DFT results

- InAgMgSe2S in P1, P1 ordering, 56% unlike pairs: r2SCAN formation energy -0.86 eV/atom
- ZrGeO4 in I41/a, -1% biaxial strain in the (001) plane: r2SCAN energy relative to the unstrained cell 3.414 meV/atom, mean in-plane stress, positive in tension -4.891 GPa
- C22H18Cl2N2Pd in P-1, P = 2 GPa: rVV10 lowest optical phonon at the zone centre (negative if imaginary) 60.98 cm⁻¹
- Mn2WVTa4 in P4/mmm, +2% (001) biaxial strain: r2SCAN strain normal to the (001) plane -1.604 %